a-In–Ga–Zn–O with cation ratio In:Ga:Zn = 2:1:1, O atom (bonded to 2 In, 1 Ga and 1 Zn; 3.95 Å from the defect) at interstitial H (charge -1; as H on metal; nearest metals Zn at 1.5 Å, Ga at 2.1 Å, In at 2.6 Å, In at 3.2 Å and Ga at 3.5 Å)
functional: DFT-r2SCAN
remark: not checked against measurements; a learned potential made the glass; usually not the lowest form at this charge; without the cell's charged background, about 0.2 eV higher per unit of positive charge; with the core hole its sign may differ
initial-state ΔBE(O 1s) vs. the O mean in the defect-free film: 0.29 eV
initial-state ΔBE(O 1s) vs. the same atom without the defect: -0.22 eV

amorphous InGaZnO4, O atom (bonded to 3 In and 1 Zn; to 2 In and 1 Zn without the defect; 3.21 Å from the defect) at interstitial H (charge -1; as a hydroxyl; nearest metals Zn at 2.3 Å, Zn at 2.5 Å, Zn at 2.6 Å, In at 2.7 Å and Ga at 3.3 Å)
functional: DFT-r2SCAN
remark: not checked against measurements; a learned potential made the glass; it may ionize in a larger cell; metals trap two of the electrons, and in HSE06 such forms are almost never as stable as charge +1; without the cell's charged background, about 0.2 eV higher per unit of positive charge; with the core hole its sign may differ
initial-state ΔBE(O 1s) vs. the O mean in the defect-free film: 0.03 eV
initial-state ΔBE(O 1s) vs. the same atom without the defect: 0.58 eV

a-In–Ga–Zn–O with cation ratio In:Ga:Zn = 2:2:1, O atom (bonded to 2 Ga and 1 Zn; 2.99 Å from the defect) at interstitial H (charge -1; as H on metal; nearest metals In at 1.8 Å, Ga at 1.9 Å, Zn at 3.3 Å, In at 3.4 Å and In at 3.4 Å)
functional: DFT-r2SCAN
remark: not checked against measurements; a learned potential made the glass; usually not the lowest form at this charge; includes a lasting rearrangement of the glass; without the cell's charged background, about 0.2 eV higher per unit of positive charge; with the core hole its sign may differ
initial-state ΔBE(O 1s) vs. the O mean in the defect-free film: -0.15 eV
initial-state ΔBE(O 1s) vs. the same atom without the defect: -0.01 eV

amorphous In-Ga oxide (In:Ga = 1:1), O atom (bonded to 3 In; to 3 In and 1 Ga without the defect; 2.26 Å from the defect) at an O vacancy holding one H (charge -1; as H on metal; the missing O was bonded to 3 In and 1 Ga; nearest metals Ga at 1.7 Å, In at 1.8 Å, In at 2.5 Å, Ga at 3.6 Å and Ga at 3.7 Å)
functional: DFT-r2SCAN
remark: not checked against measurements; a learned potential made the glass; metals trap two of the electrons, and in HSE06 such forms are almost never as stable as charge +1; without the cell's charged background, about 0.2 eV higher per unit of positive charge; with the core hole its sign may differ
initial-state ΔBE(O 1s) vs. the O mean in the defect-free film: -0.58 eV
initial-state ΔBE(O 1s) vs. the same atom without the defect: -0.15 eV

amorphous In-Zn oxide (In:Zn = 1:5), O atom (bonded to 4 Zn; 3.72 Å from the defect) at interstitial H (charge -1; as a hydroxyl; nearest metals Zn at 2.4 Å, Zn at 2.5 Å, Zn at 2.5 Å, Zn at 2.5 Å and Zn at 2.6 Å)
functional: DFT-r2SCAN
remark: not checked against measurements; a learned potential made the glass; it may ionize in a larger cell; metals trap two of the electrons, and in HSE06 such forms are almost never as stable as charge +1; without the cell's charged background, about 0.2 eV higher per unit of positive charge; with the core hole its sign may differ
initial-state ΔBE(O 1s) vs. the O mean in the defect-free film: -0.53 eV
initial-state ΔBE(O 1s) vs. the same atom without the defect: -0.02 eV

a-In–Ga–Zn–O with cation ratio In:Ga:Zn = 1:3:2, O atom (neighbours Ga at 1.91 Å (which has 4 O), Ga at 1.95 Å (4 O), Zn at 2.01 Å (4 O), In at 2.29 Å (5 O); 2.62 Å from the defect) at an O vacancy (charge 0; the missing O was bonded to 2 In, 1 Ga and 1 Zn; nearest metals In at 1.4 Å, Ga at 1.6 Å, In at 2.5 Å, Zn at 2.6 Å and Ga at 3.7 Å)
functional: DFT-r2SCAN
remark: not checked against measurements; a learned potential made the glass; with the core hole its sign may differ
initial-state ΔBE(O 1s) vs. the O mean in the defect-free film: 0.97 eV
initial-state ΔBE(O 1s) vs. the same atom without the defect: 0.33 eV

amorphous Ga-Zn oxide (Ga:Zn = 5:1), O atom (bonded to 4 Ga; to 3 Ga without the defect; 3.72 Å from the defect) at an O vacancy (charge 0; the missing O was bonded to 3 Ga; nearest metals Ga at 1.5 Å, Ga at 1.6 Å, Ga at 2.2 Å, Ga at 3.4 Å and Ga at 3.7 Å)
functional: DFT-r2SCAN
remark: not checked against measurements; a learned potential made the glass; with the core hole its sign may differ
initial-state ΔBE(O 1s) vs. the O mean in the defect-free film: 0.16 eV
initial-state ΔBE(O 1s) vs. the same atom without the defect: -0.05 eV

a-In–Ga–Zn–O with cation ratio In:Ga:Zn = 3:1:1, O atom (bonded to 3 In and 1 Ga; 3.02 Å from the defect) at an O vacancy holding one H (charge -1; as H on metal; the missing O was bonded to 3 In; nearest metals In at 1.8 Å, In at 1.9 Å, In at 2.1 Å, Ga at 3.5 Å and In at 3.7 Å)
functional: DFT-r2SCAN
remark: not checked against measurements; a learned potential made the glass; it may ionize in a larger cell; metals trap two of the electrons, and in HSE06 such forms are almost never as stable as charge +1; without the cell's charged background, about 0.2 eV higher per unit of positive charge; with the core hole its sign may differ
initial-state ΔBE(O 1s) vs. the O mean in the defect-free film: 0.34 eV
initial-state ΔBE(O 1s) vs. the same atom without the defect: -0.07 eV

a-In–Ga–Zn–O with cation ratio In:Ga:Zn = 1:1:4, O atom (bonded to 2 In and 2 Zn; to 2 In, 1 Ga and 1 Zn without the defect; 3.96 Å from the defect) at interstitial H (charge -1; as H on metal; nearest metals Zn at 1.6 Å, Zn at 1.7 Å, Zn at 2.9 Å, Ga at 3.2 Å and In at 3.5 Å)
functional: DFT-r2SCAN
remark: not checked against measurements; a learned potential made the glass; usually not the lowest form at this charge; includes a lasting rearrangement of the glass; without the cell's charged background, about 0.2 eV higher per unit of positive charge; with the core hole its sign may differ
initial-state ΔBE(O 1s) vs. the O mean in the defect-free film: -0.55 eV
initial-state ΔBE(O 1s) vs. the same atom without the defect: -0.36 eV

a-In–Ga–Zn–O with cation ratio In:Ga:Zn = 1:3:6, O atom (bonded to 4 Zn; 2.79 Å from the defect) at interstitial H (charge -1; as H on metal; nearest metals Zn at 1.6 Å, Zn at 1.7 Å, Zn at 2.7 Å, Zn at 3.0 Å and Zn at 3.0 Å)
functional: DFT-r2SCAN
remark: not checked against measurements; a learned potential made the glass; usually not the lowest form at this charge; without the cell's charged background, about 0.2 eV higher per unit of positive charge; with the core hole its sign may differ
initial-state ΔBE(O 1s) vs. the O mean in the defect-free film: -0.16 eV
initial-state ΔBE(O 1s) vs. the same atom without the defect: -0.16 eV

amorphous In-Zn oxide (In:Zn = 1:3), O atom (bonded to 4 Zn; 3.29 Å from the defect) at interstitial H (charge +1; as a hydroxyl; nearest metals Zn at 2.3 Å, Zn at 2.4 Å, Zn at 2.4 Å, Zn at 2.6 Å and Zn at 2.6 Å)
functional: DFT-r2SCAN
remark: not checked against measurements; a learned potential made the glass; without the cell's charged background, about 0.2 eV higher per unit of positive charge; with the core hole its sign may differ
initial-state ΔBE(O 1s) vs. the O mean in the defect-free film: 0.31 eV
initial-state ΔBE(O 1s) vs. the same atom without the defect: 0.04 eV

a-In–Ga–Zn–O with cation ratio In:Ga:Zn = 3:1:2, O atom (bonded to 2 In and 1 Ga; 3.59 Å from the defect) at interstitial H (charge +1; as a hydroxyl; nearest metals In at 2.5 Å, Zn at 2.5 Å, Zn at 2.5 Å, Ga at 2.7 Å and Ga at 3.0 Å)
functional: DFT-r2SCAN
remark: not checked against measurements; a learned potential made the glass; without the cell's charged background, about 0.2 eV higher per unit of positive charge; with the core hole its sign may differ
initial-state ΔBE(O 1s) vs. the O mean in the defect-free film: -0.35 eV
initial-state ΔBE(O 1s) vs. the same atom without the defect: -0.05 eV

a-In–Ga–Zn–O with cation ratio In:Ga:Zn = 4:1:1, O atom (bonded to 3 In and 1 Zn; 2.96 Å from the defect) at interstitial H (charge -1; as H on metal; nearest metals Zn at 1.8 Å, In at 1.8 Å, In at 2.8 Å, Ga at 2.9 Å and In at 3.0 Å)
functional: DFT-r2SCAN
remark: not checked against measurements; a learned potential made the glass; usually not the lowest form at this charge; without the cell's charged background, about 0.2 eV higher per unit of positive charge; with the core hole its sign may differ
initial-state ΔBE(O 1s) vs. the O mean in the defect-free film: 0.00 eV
initial-state ΔBE(O 1s) vs. the same atom without the defect: -0.13 eV

amorphous In-Ga oxide (In:Ga = 3:1), O atom (bonded to 4 In; 3.26 Å from the defect) at an O vacancy holding one H (charge +1; as H on metal; the missing O was bonded to 3 In; nearest metals In at 2.0 Å, In at 2.1 Å, In at 2.2 Å, In at 3.7 Å and In at 3.7 Å)
functional: DFT-r2SCAN
remark: not checked against measurements; a learned potential made the glass; without the cell's charged background, about 0.2 eV higher per unit of positive charge; with the core hole its sign may differ
initial-state ΔBE(O 1s) vs. the O mean in the defect-free film: -0.04 eV
initial-state ΔBE(O 1s) vs. the same atom without the defect: 0.18 eV

a-In–Ga–Zn–O with cation ratio In:Ga:Zn = 1:1:2, O atom (bonded to 1 In and 2 Ga; to 1 In, 1 Ga and 1 Zn without the defect; 3.60 Å from the defect) at an O vacancy (charge +2; the missing O was bonded to 2 Ga and 1 Zn; nearest metals Ga at 1.7 Å, Zn at 1.9 Å, Ga at 1.9 Å, Zn at 3.3 Å and In at 3.3 Å)
functional: DFT-r2SCAN
remark: not checked against measurements; a learned potential made the glass; the structure isn't a minimum in HSE06; includes a lasting rearrangement of the glass; without the cell's charged background, about 0.2 eV higher per unit of positive charge; with the core hole its sign may differ
initial-state ΔBE(O 1s) vs. the O mean in the defect-free film: 0.45 eV
initial-state ΔBE(O 1s) vs. the same atom without the defect: 0.64 eV

amorphous gallium zinc oxide with an atomic Ga:Zn ratio of 1:2, O atom (bonded to 2 Ga and 1 Zn; 3.63 Å from the defect) at an O vacancy (charge +2; the missing O was bonded to 2 Ga and 2 Zn; nearest metals Ga at 2.1 Å, Zn at 2.4 Å, Zn at 2.8 Å, Ga at 3.0 Å and Zn at 3.4 Å)
functional: DFT-r2SCAN
remark: not checked against measurements; a learned potential made the glass; includes a lasting rearrangement of the glass; without the cell's charged background, about 0.2 eV higher per unit of positive charge; with the core hole its sign may differ
initial-state ΔBE(O 1s) vs. the O mean in the defect-free film: -0.16 eV
initial-state ΔBE(O 1s) vs. the same atom without the defect: -0.62 eV

a-In–Ga–Zn–O with cation ratio In:Ga:Zn = 5:1:6, O atom (bonded to 1 In, 1 Ga and 2 Zn; 3.44 Å from the defect) at an O vacancy (charge 0; the missing O was bonded to 2 In and 2 Zn; nearest metals In at 1.6 Å, Zn at 1.8 Å, Zn at 2.1 Å, In at 2.3 Å and Ga at 3.7 Å)
functional: DFT-r2SCAN
remark: not checked against measurements; a learned potential made the glass; with the core hole its sign may differ
initial-state ΔBE(O 1s) vs. the O mean in the defect-free film: 0.68 eV
initial-state ΔBE(O 1s) vs. the same atom without the defect: 0.14 eV

a-In–Ga–Zn–O with cation ratio In:Ga:Zn = 10:1:1, O atom (bonded to 2 In and 1 Zn; 3.65 Å from the defect) at interstitial H (charge +1; as a hydroxyl; nearest metals In at 2.7 Å, In at 2.7 Å, In at 2.8 Å, In at 2.8 Å and In at 2.9 Å)
functional: DFT-r2SCAN
remark: not checked against measurements; a learned potential made the glass; without the cell's charged background, about 0.2 eV higher per unit of positive charge; with the core hole its sign may differ
initial-state ΔBE(O 1s) vs. the O mean in the defect-free film: -0.41 eV
initial-state ΔBE(O 1s) vs. the same atom without the defect: 0.06 eV

amorphous gallium zinc oxide with an atomic Ga:Zn ratio of 1:1, O atom (bonded to 1 Ga and 2 Zn; 3.42 Å from the defect) at an O vacancy holding one H (charge -1; as H on metal; the missing O was bonded to 2 Ga and 2 Zn; nearest metals Ga at 1.5 Å, Ga at 1.6 Å, Zn at 1.9 Å, Zn at 2.4 Å and Zn at 2.9 Å)
functional: DFT-r2SCAN
remark: not checked against measurements; a learned potential made the glass; metals trap two of the electrons, and in HSE06 such forms are almost never as stable as charge +1; without the cell's charged background, about 0.2 eV higher per unit of positive charge; with the core hole its sign may differ
initial-state ΔBE(O 1s) vs. the O mean in the defect-free film: -0.63 eV
initial-state ΔBE(O 1s) vs. the same atom without the defect: -0.21 eV

amorphous indium gallium oxide with an atomic In:Ga ratio of 1:2, O atom (bonded to 3 Ga; 3.81 Å from the defect) (the lower in shift of 2 such) at an O vacancy holding two H (charge 0; as two H on metals; the missing O was bonded to 4 Ga; nearest metals Ga at 1.6 Å, Ga at 2.1 Å, Ga at 2.3 Å, Ga at 2.3 Å and Ga at 3.2 Å)
functional: DFT-r2SCAN
remark: not checked against measurements; a learned potential made the glass; with the core hole its sign may differ
initial-state ΔBE(O 1s) vs. the O mean in the defect-free film: -0.30 eV
initial-state ΔBE(O 1s) vs. the same atom without the defect: 0.01 eV

a-In–Ga–Zn–O with cation ratio In:Ga:Zn = 2:3:1, O atom (bonded to 2 In, 1 Ga and 1 Zn; 3.47 Å from the defect) at interstitial H (charge +1; as a hydroxyl; nearest metals Ga at 2.6 Å, In at 2.6 Å, Ga at 2.7 Å, In at 2.8 Å and In at 3.0 Å)
functional: DFT-r2SCAN
remark: not checked against measurements; a learned potential made the glass; without the cell's charged background, about 0.2 eV higher per unit of positive charge; with the core hole its sign may differ
initial-state ΔBE(O 1s) vs. the O mean in the defect-free film: 0.34 eV
initial-state ΔBE(O 1s) vs. the same atom without the defect: 0.30 eV

amorphous In-Ga oxide (In:Ga = 2:1), O atom (bonded to 1 In and 2 Ga; 2.60 Å from the defect) at interstitial H (charge -1; as H on metal; nearest metals In at 1.9 Å, In at 1.9 Å, Ga at 2.5 Å, Ga at 2.6 Å and In at 3.2 Å)
functional: DFT-r2SCAN
remark: not checked against measurements; a learned potential made the glass; usually not the lowest form at this charge; includes a lasting rearrangement of the glass; without the cell's charged background, about 0.2 eV higher per unit of positive charge; with the core hole its sign may differ
initial-state ΔBE(O 1s) vs. the O mean in the defect-free film: 0.18 eV
initial-state ΔBE(O 1s) vs. the same atom without the defect: -0.03 eV

amorphous indium gallium oxide with an atomic In:Ga ratio of 1:5, O atom (bonded to 3 Ga; 3.71 Å from the defect) at an O vacancy (charge 0; the missing O was bonded to 3 Ga; nearest metals Ga at 1.5 Å, Ga at 1.6 Å, Ga at 2.2 Å, Ga at 3.5 Å and Ga at 3.9 Å)
functional: DFT-r2SCAN
remark: not checked against measurements; a learned potential made the glass; with the core hole its sign may differ
initial-state ΔBE(O 1s) vs. the O mean in the defect-free film: 1.00 eV
initial-state ΔBE(O 1s) vs. the same atom without the defect: -0.01 eV

amorphous indium zinc oxide with an atomic In:Zn ratio of 2:1, O atom (neighbours In at 2.17 Å (which has 6 O), In at 2.20 Å (3 O), In at 2.23 Å (6 O), In at 2.34 Å (6 O); 3.5 Å from the defect) at an O vacancy (charge 0; the missing O was bonded to 3 In; nearest metals In at 1.7 Å, In at 1.8 Å, In at 2.8 Å, In at 3.3 Å and In at 3.7 Å)
functional: DFT-r2SCAN
remark: not checked against measurements; a learned potential made the glass; with the core hole its sign may differ
initial-state ΔBE(O 1s) vs. the O mean in the defect-free film: -0.14 eV
initial-state ΔBE(O 1s) vs. the same atom without the defect: -0.27 eV